Computed values

As3 Sb1 Si2 Zn2 (C2, No. 5), Fe on the Zn site
functional: DFT-HSE06
(-/0) defect level above the top of the valence band: 1.25 eV
(-/0) defect level below the bottom of the conduction band: 0.14 eV

Cd2 O3 Zn1 (Imm2, No. 44), Li on the Zn site
functional: DD-RSH-CAM
(-/+) defect level above the top of the valence band: 0.97 eV
(-/+) defect level below the bottom of the conduction band: 0.82 eV